Computed values

La₂PtSe in R3̄m by DFT (LDA) => E_f -1.5 eV per atom
Cu₂Al₂Te₂SeS in P1 by r2SCAN+D3(BJ)-ATM => cell volume per atom 23 Å³ per atom
Ga₂AlN₂P in Imm2, biaxially strained by +1.5% in the (100) plane, cell otherwise fixed by DFT-HSE06 => calculated minimum direct band gap 0.973 eV, strain energy 6.973 meV atom⁻¹, half-trace of the in-plane stress tensor (compression negative) 5.363 GPa
RbAlSi in P6̄m2 by WC => m_e* 0.27 m_0